Within r2SCAN on r2SCAN+rVV10 geometries, an unsupported 6-cation-layer ZrO2 (110) slab cleaved from the tetragonal P42/nmc phase (indexed on a 3.6 × 3.6 × 5.2 Å cell, with 2 NH3 taken up on each face per 26 Å² cell) (remark: not checked against measurements; it may have no barrier to the lower form; sensitive to the arrangement of H; only metastable) is found to have a magnitude of the difference between its faces' vacuum levels of 0.01 eV.
an unsupported 8-cation-layer HfO2 (112) slab cleaved from the tetragonal P42/nmc phase (indexed on a 3.6 × 3.6 × 5.2 Å cell, with 3 × (O replaced by NH) on each face per 36 Å² cell) was studied in PBEsol on r2SCAN+rVV10 geometries (remark: not checked against measurements; sensitive to the arrangement of H), where its magnitude of the difference between its faces' vacuum levels equals 0.00 eV.
a free-standing (100) film of 6 cation layers cut from monoclinic (P21/c) Hf0.5Zr0.5O2 (Hf and Zr in alternate planes, with 2 H2O taken up on each face per 27 Å² cell) was studied in r2SCAN+rVV10 (remark: not checked against measurements; sensitive to the arrangement of H), where its magnitude of the difference between its faces' vacuum levels equals 0.00 eV and its change in ionisation energy from the bare film (from the bulk band edge, mean of both faces) equals -1.07 eV.